DFT results

compound  symmetry  case  theory  result  experiment
CrCa4N4  Pnma, no. 62  -  r2SCAN  shear modulus μ 39 GPa; Young's modulus (Y) 99 GPa  -
NbLi7O6  P1, no. 1  -  HSE06  theoretical band gap 5.41 eV  -
ordered InAs0.5P0.5(001) surface  P-4m2, no. 115  -  r2SCAN  E_surf 0.85 J/m2  -
Cu2La3Ge4  P-62m, no. 189  -  r2SCAN  enthalpy of formation -0.80 eV per atom  -
Mo5V3  P4/mmm, no. 123  -  r2SCAN  r2SCAN electron-phonon resistivity at room temperature in the lowest-resistivity direction, including any SOC correction 5.48 micro-ohm cm  -
ScAsS  Pnma, no. 62  -  r2SCAN+rVV10  enthalpy of formation -1.56 eV per atom  -
Ga2ZnGeN4  I-42m, no. 121  -  r2SCAN with the gap of HSE06, with independent particles  n_max at 532 nm 2.35  -
GaFe8Hf3  R3m, no. 160  -  r2SCAN  crystallographic density D_x 10.40 g/cm^3; E_hull (compound itself excluded from the hull) 37 meV per atom; cohesion energy 5.14 eV per atom; density of states at the Fermi level 0.52 per eV per atom  -
Sr2GeO4  Pna21  -  HSE06  theoretical band gap 5.44 eV  -
Zn3CaSr  Cmcm, no. 63  spin-orbit: if heavy  anisotropic Eliashberg theory in r2SCAN  anisotropic Eliashberg Tc with the r2SCAN functional (incl. SOC correction, if any) 1.4 K  -
La4Pb2I3  P-3m1, no. 164  -  r2SCAN+rVV10  enthalpy of formation -1.26 eV per atom  -
ordered MgSe0.75S0.25  R3m, no. 160  -  r2SCAN  magnetic moment 0.00 μB per atom  -
RbAuS3  C2/c  (010) surface  r2SCAN  E_surf 0.10 J/m2  -
Cu2SnSe2S  Cmc21  -  r2SCAN  crystallographic density D_x 5.44 g/cm^3; E_hull (compound itself excluded from the hull) 40 meV per atom; cohesion energy 3.52 eV per atom; density of states at the Fermi level 0.01 per eV per atom  -
HgCd4S5  R3m  -  r2SCAN  crystallographic density D_x 5.28 g/cm^3; E_hull (compound itself excluded from the hull) 10 meV per atom; cohesion energy 2.64 eV per atom  HgCd4S5 (phase not stated): density = 5.492 g/cm³ (orthorhombic, calculated from X-ray cell)
Sc3N2S(10-11) surface  P6_3/mmc, no. 194  -  r2SCAN+rVV10  E_surf 1.85 J/m2  -